Simulation summary

Crystal  Symmetry  Case  Method  Result
Fe1 Ni1 Pd1  P-6m2, #187  -  MACE-MPA-0 (machine-learned potential)  volume 13.1 Å³ per atom
Ag1 Sb1 Se3 (100)  C2/m, #12  13.6 Å thin film  hybrid DFT (HSE06)  work function 5.43 eV